Computed values

ordered Sb2Se2.625S0.375 in P-1, interstitial O (O(i)); r2SCAN+rVV10, against HSE06's band edges; donor ionisation energy (E_C − E_D) 1.25 eV; acceptor level above the VBM 0.46 eV; trap depth of the deepest defect level, relative to the nearest band edge 0.46 eV
TaZn2N3 in Cmc21, interstitial Li (Li(i)); r2SCAN, against HSE06's band edges; donor ionisation energy (E_C − E_D) 0.27 eV; trap depth of the deepest defect level, relative to the nearest band edge 0.27 eV
ordered In0.75Ga1.25O3 in Ia-3d, interstitial Al (Al(i)); a hydrogen-like model (on r2SCAN's band mass) (remark: a hydrogen-like estimate); donor ionisation energy (E_C − E_D) 0.01 eV; trap depth of the deepest defect level, relative to the nearest band edge 0.14 eV
trigonal Te, interstitial Al (Al(i)); r2SCAN+rVV10, against HSE06's band edges; donor ionisation energy (E_C − E_D) 0.27 eV; acceptor level above the VBM 0.34 eV; trap depth of the deepest defect level, relative to the nearest band edge 0.27 eV
ordered Sb2Se0.75S2.25 in P-1, interstitial Na (Na(i)); r2SCAN+rVV10, against HSE06's band edges; donor ionisation energy (E_C − E_D) 0.36 eV; acceptor level above the VBM 1.32 eV; trap depth of the deepest defect level, relative to the nearest band edge 0.36 eV
N6S5 in C2/c, interstitial Cu (Cu(i)); r2SCAN+rVV10, against HSE06's band edges; donor ionisation energy (E_C − E_D) 0.56 eV; trap depth of the deepest defect level, relative to the nearest band edge 0.56 eV
AlOF in Pnma, interstitial H; r2SCAN, against HSE06's band edges; donor ionisation energy (E_C − E_D) 2.40 eV; acceptor level above the VBM 4.87 eV; trap depth of the deepest defect level, relative to the nearest band edge 2.40 eV; E_f(H_i⁺, E_F = E_VBM) -1.86 eV
moganite (SiO2) in C2/c, N on O's site; r2SCAN, against HSE06's band edges; donor ionisation energy (E_C − E_D) 6.45 eV; trap depth of the deepest defect level, relative to the nearest band edge 3.73 eV; acceptor level above the VBM 3.73 eV; classical capture barrier height in the configuration coordinate diagram 1.56 eV; photon energy at the acceptor emission maximum 2.79 eV